DFT results

In the lab, Li (bcc, Im-3m) shows a vacancy formation energy of 0.48 eV. With MEAM (force field), we obtain for the neutral vacancy in metallic lithium (space group R$\bar{3}$m, rhombohedral) (36-atom supercell at +2% equibiaxial strain parallel to (111), pure elements as reservoirs) a formation enthalpy of 0.5 eV.
With r²SCAN, we obtain for Zn$_{5}$CdS$_{6}$ (space group R3m, rhombohedral) a computed maximum bandgap in the neighbourhood of the Fermi energy of 2.207 eV and a computed HOMO-LUMO energy gap ΔE$_{HL}$ of 2.207 eV.
With LDA, we obtain for the (001) surface of diamond cubic Si (space group Fd-3m) (20.4 Å film, hydrogen-capped) an E$_{vac}$ − E$_{VBM}$ of 4.9 eV.
Calculations on CaAl2Si2-type Cd$_{2}$BaAs$_{2}$(10$\bar{1}$1) (d$_{slab}$ = 13.9 Å) with r2SCAN+D3(BJ)-ATM yield an E$_{vac}$ − E$_{VBM}$ of 4.5 eV.
Calculations on a neutral carbon-site vacancy in Nb$_{2}$CAs MAX phase (32-atom host supercell) with vdW-DF-cx yield a density of electronic states g(E) within roughly 0.4 eV on either side of the Fermi level of 0.362 states/eV per atom.
Calculations on a neutral zirconium-site vacancy in lithium zirconium nitride (space group P$\bar{3}$m1, trigonal) (45-atom host supercell) with HSE (remark: doubtful: the moment doesn't fit the electron count, so bands are partly filled on this k-mesh) yield a computed maximum bandgap in the neighbourhood of the Fermi energy of 1.843 eV, a computed HOMO-LUMO energy gap ΔE$_{HL}$ of 0.000 eV, a cell spin magnetic moment of 3.75 Bohr magnetons and a maximum local spin moment of 0.387 Bohr magnetons.
With MACE-MPA-0 (machine-learned potential), we obtain for NiCoV$_{2}$Si$_{8}$ (space group C2/m, monoclinic) a Debye temperature derived from elastic moduli of 507.5 K.
Calculations on SiGe$_{4}$C$_{7}$ (space group Cm, monoclinic) with r²SCAN yield a density of electronic states g(E) within roughly 0.4 eV on either side of the Fermi level of 0.130 states/eV per atom.
Calculations on the (11-20) surface of TlAlPAs (space group P3m1) (12.3 Å film) with WC yield a computed band gap E$_{g}$ of 0.5 eV.
Calculations on AlNiMnSi (space group F$\bar{4}$3m, cubic) with GGA-PBE yield a net magnetic moment μ of 0.1 μ_B/atom.
Calculations on CaF2-type nickel disilicide(111) (d$_{slab}$ = 12.5 Å) with SevenNet-0 (machine-learned potential) yield a γ$_{surf}$ of 0.8 J m⁻².
Calculations on InAlSb2 (space group I-42d) with GGA-PBEsol yield a density of 5.030 g/cm³, a mean NN distance of 2.709 Å, an a-axis length of 6.339 Å, a c lattice constant of 12.66 Å and a mean bond length at the Al site for 4-fold coordination of 2.673 Å.
With GGA-PBEsol, we obtain for substitutional fluorine on the oxygen site (site 2 of 6) in Zn$_{5}$MgO$_{6}$ (space group P3m1, trigonal) (1/18 substitution) a computed maximum bandgap in the neighbourhood of the Fermi energy of 0.597 eV and a computed HOMO-LUMO energy gap ΔE$_{HL}$ of 0.000 eV.
With r2SCAN+rVV10, we obtain for a sheet of Bi2SbAsSeTe5 (space group Pm) (2 layers) (remark: doubtful) an EA of 4.5 eV.
With GGA-PBEsol, we obtain for B1 indium(III) phosphide a density of electronic states g(E) within roughly 0.2 eV on either side of the Fermi level of 0.519 states/eV per atom and a mean Fermi velocity ⟨v$_{F}$⟩ of 7.531 10⁵ m/s.
Calculations on InSc$_{3}$N$_{4}$(11$\bar{2}$0) (space group R$\bar{3}$m, rhombohedral) (d$_{slab}$ = 8.1 Å) with GGA-PBE yield a mean NN distance of 2.152 Å, a slab thickness d between the centres of the outermost atoms of 6.627 Å and a minimum interatomic distance of 2.054 Å.
Calculations on AlGa$_{4}$P$_{2}$As$_{3}$ (space group Cm, monoclinic) with LDA (remark: doubtful: it includes the strain energy of another functional's geometry) yield a formation enthalpy of -0.4 eV per atom.
With AM05, we obtain for germanium (space group Ia$\bar{3}$, cubic) a density of electronic states g(E) within roughly 0.4 eV on either side of the Fermi level of 0.209 states/eV per atom.
With vdW-DF-cx, we obtain for CuGaIBr3 (space group Cm) (remark: doubtful: the cell and its end members may not have kept one structure) an energy relative to the composition-weighted average of CuGaBr$_{4}$ and CuGaI$_{4}$ in their C2/m forms of 14.35 meV atom⁻¹.
With GGA-PBE, we obtain for Cu substituting for Mg (site 1 of 2) in Mg2TiGeO6 (space group R3) (1 in 8) a substitution energy of 5.2 eV.
With WC, we obtain for a neutral aluminum-site vacancy (site 4 of 4) in ZrHfAl$_{4}$C$_{5}$ (space group R3m, rhombohedral) (33-atom host supercell) (remark: doubtful) a density of electronic states g(E) within roughly 0.4 eV on either side of the Fermi level of 0.287 states/eV per atom.
With GGA-PBEsol, we obtain for substitutional nickel on the lithium site in LiBC$_{5}$ (space group Amm2, orthorhombic) (x_Ni = 16.7%) a density of electronic states g(E) within roughly 0.4 eV on either side of the Fermi level of 0.082 states/eV per atom, a spin polarisation near the Fermi level of -26.63 %, a cell spin magnetic moment of 0.564 Bohr magnetons and a maximum local spin moment of 0.415 Bohr magnetons.
With GGA-PBE, we obtain for FeCeSi(100) (space group P4/nmm, tetragonal) (d$_{slab}$ = 4.0 Å) a net magnetic moment μ of 0.0 μ_B/atom.
With r²SCAN, we obtain for a neutral silicon-site vacancy (site 3 of 3) in SnSi$_{5}$Ge$_{6}$ (space group Pmm2, orthorhombic) (24-atom supercell, referenced to the pure elements) (remark: doubtful: it includes the strain energy of another functional's geometry) a formation enthalpy of 3.0 eV.